First-principles data

[r2SCAN meta-GGA] a-InGaZnO4 (cooling rate 270 K/ps), O atom (bonded to 1 In, 1 Ga and 1 Zn; 3.59 Å from the defect) at an O vacancy holding one H (charge -1; as H on metal; the missing O was bonded to 1 In, 1 Ga and 2 Zn; nearest metals Ga at 1.9 Å, Zn at 2.4 Å, Zn at 2.5 Å, In at 2.9 Å and Ga at 3.4 Å) (remark: not checked against measurements; a learned potential made the glass; it may ionize in a larger cell; metals trap two of the electrons, and in HSE06 such forms are almost never as stable as charge +1; without the cell's charged background, about 0.2 eV higher per unit of positive charge; with the core hole its sign may differ): initial-state contribution to the O 1s binding energy shift from the average over O atoms in the defect-free film = -0.14 eV, defect-induced initial-state shift in the O 1s binding energy of the same atom = 0.02 eV